Computed values

Q: What does r²SCAN give for PtCu2Y2SrBa2O10 (space group C2/m)?
A: The B0 is 115 GPa.

Q: What does r²SCAN+rVV10 give for CoTmI (space group P-3m1) (remark: 4f moments left out; the magnetic order is undecided)?
A: The maximum local magnetic moment is 1.59 μB, the volume magnetization μ0M is 0.17 T, the absolute DOS spin polarization at EF is 8 % and the min(E_non-FM) − EFM is 0.0 meV per magnetic atom.

Task: estimate the r²SCAN+DMFT on the frontier bands at 600 K result for V2SiO5 (space group Fddd).
Answer: instantaneous m_loc along one axis (DMFT, frontier bands) 1.98 μB

Task: estimate the r²SCAN result for a (01-15)-oriented surface of Cu9S5 (space group R-3m).
Answer: E_surf 0.10 J/m²